{"formula": "ScAsS3", "sg": "P21/m", "xc": "r²SCAN+rVV10", "formation energy [eV/atom]": -1.08}
{"formula": "Ir₃VNbTaGe₃", "sg": "Imm2", "xc": "DFT-r2SCAN", "formation energy [eV/atom]": -0.65}
{"formula": "NbHfC₂", "sg": "P6₃/mmc", "xc": "DFT-r2SCAN", "formation energy [eV/atom]": -0.79}
{"formula": "ZrBiYPbO₆", "sg": "Pc", "xc": "r²SCAN+rVV10", "formation energy [eV/atom]": -2.68}
{"formula": "Ag6Al7O12", "sg": "C2/m", "xc": "DFT-r2SCAN", "formation energy [eV/atom]": -2.30}
{"formula": "Re₂CrTi", "sg": "Fm3̄m", "xc": "DFT-r2SCAN", "formation energy [eV/atom]": -0.17}
{"formula": "SnY₃B", "sg": "Pm3̄m", "xc": "DFT-PBEsol", "formation energy [eV/atom]": -0.54}
{"formula": "CuRbO₂", "sg": "Cmcm", "xc": "r²SCAN+U", "formation energy [eV/atom]": -1.12}
{"formula": "SnHfGeS₄", "sg": "Pnma", "xc": "r²SCAN+rVV10", "formation energy [eV/atom]": -0.97}
{"formula": "Al₁₀Ga₂NiMgSc", "sg": "P4mm", "xc": "DFT-PBEsol", "formation energy [eV/atom]": -0.23}
{"formula": "ferberite (FeWO4)", "sg": "P2/c", "xc": "DFT-r2SCAN", "formation energy [eV/atom]": -2.05, "experiment": "formation enthalpy -274.1 kcal/mol (298 K)"}
{"formula": "Sn₂Ca₂Te₃Se", "sg": "P2₁/m", "xc": "r²SCAN+rVV10", "formation energy [eV/atom]": -1.16}
{"formula": "beryllium fluoride", "sg": "P4₂/nmc", "xc": "r²SCAN+rVV10", "formation energy [eV/atom]": -3.44, "experiment": "BeF2 (phase not stated): formation enthalpy -1027 kJ/mol, or -3.548 eV/atom (298 K)"}
{"formula": "NbTe3Br", "sg": "C2/c", "xc": "r²SCAN+rVV10", "formation energy [eV/atom]": -0.52}
{"formula": "In₃S₄", "sg": "R3̄m", "xc": "DFT-r2SCAN", "formation energy [eV/atom]": -0.69}
{"formula": "Fe₄TmSi₂", "sg": "Pnnm", "xc": "DFT-r2SCAN", "formation energy [eV/atom]": -0.41}
{"formula": "SnZnRu₄Ta₂", "sg": "R3̄m", "xc": "DFT-HSE06", "formation energy [eV/atom]": -0.66}
{"formula": "BeGeN₂", "sg": "P4̄m2", "xc": "r²SCAN+rVV10", "formation energy [eV/atom]": -0.83}
{"formula": "InS₄", "sg": "I4̄", "xc": "DFT-HSE06", "formation energy [eV/atom]": -0.13}
{"formula": "Bi₄Sn₄MgY₄Li₃", "sg": "Amm2", "xc": "r²SCAN+rVV10", "formation energy [eV/atom]": -0.63}
{"formula": "VO(AsO4)", "sg": "Pnma", "xc": "r²SCAN+U", "formation energy [eV/atom]": -1.82}
{"formula": "RhLi₄H₅", "sg": "I4/m", "xc": "DFT-r2SCAN", "formation energy [eV/atom]": -0.45}
{"formula": "Fe₂CoN₃", "sg": "Imm2", "xc": "DFT-r2SCAN", "formation energy [eV/atom]": -0.03}
{"formula": "Li4B3C5", "sg": "Cmm2", "xc": "DFT-r2SCAN", "formation energy [eV/atom]": -0.34}
{"formula": "SnCaTeSe", "sg": "P4/nmm", "xc": "r²SCAN+rVV10", "formation energy [eV/atom]": -1.23}
{"formula": "SnIn₃Pt₃PdTi₄Li₃", "sg": "R3m", "xc": "r²SCAN+rVV10", "formation energy [eV/atom]": -0.71}
{"formula": "Y2BiO2", "sg": "Cmce", "xc": "r²SCAN+rVV10", "formation energy [eV/atom]": -2.99}
{"formula": "Y5Bi2O6F9", "sg": "Pc", "xc": "DFT-r2SCAN", "formation energy [eV/atom]": -3.63}
{"formula": "Y₃Gd₄LaO₈Te₂F₄", "sg": "P4mm", "xc": "DFT-r2SCAN", "formation energy [eV/atom]": -3.72}
{"formula": "molybdenum trioxide", "sg": "P2/c", "xc": "DFT-r2SCAN", "formation energy [eV/atom]": -2.07, "experiment": "MoO3 (MoO3 type, Pnma): formation enthalpy -745.6 kJ/mol (298 K)"}
{"formula": "chalcopyrite zinc tin arsenide", "xc": "HSE06+D3", "formation energy [eV/atom]": -0.22, "experiment": "formation enthalpy -58.6 kJ/mol, or -0.152 eV/atom"}
{"formula": "zinc-blende thallium phosphide", "xc": "HSE06+D3", "formation energy [eV/atom]": 0.19}